compound	case	functional	nearest Ru neighbour distance from the Zn solute [angstrom]	net atomic charge of the Zn solute (Bader) [e]	Voronoi volume VV of solute Zn [Å³]
Zn atom at the [1-210]-axis symmetric tilt grain boundary on the (10-12) plane of hcp Ru	most stable site, one solute atom per 0.69 nm²	r²SCAN	2.55	0.27	13.0